Computed values

LuAuSn [F-43m], at 1 GPa by r2SCAN meta-GGA → min. optical phonon freq. at Γ (imag. as negative) 134.3 1/cm
InGaAlP3 [P3m1] by rSCAN → cell volume per atom 22.0 A^3/atom
ordered Cs0.5Rb0.5H [R-3m] by PBE+D3 → cell volume per atom 29.9 A^3/atom
Ba2LuMn3O7 [Pmmm] by PBE+U → ΔE_f -2.67 eV atom⁻¹
wurtzite BeO [P63mc], -1.6% uniaxial strain along [0001] by DFT (PBEsol) → average transverse strain 0.273 %
ordered CaZr0.5Ti0.5O3 [Pmm2] by DFT (PBEsol) → D_calc 4.016 g cm⁻³, nearest-neighbor distance averaged over all atoms 2.000 angstrom, a-axis lattice constant 3.904 angstrom, cell length b 7.763 angstrom, unit-cell edge length c 4.301 angstrom, average of the 8 shortest interatomic distances from the Ca site 2.603 angstrom
γ-HMnO2, +2.25% shear strain between [100] and [010] by mBJ (remark: doubtful: the k-points may have missed a band edge, or a crossing of bands) → calculated smallest direct gap 2.325 eV
ordered SnS1.5Se0.5 [P3m1], -2% biaxial strain in the (0001) plane by optB88-vdW → calculated bandgap 0.15 eV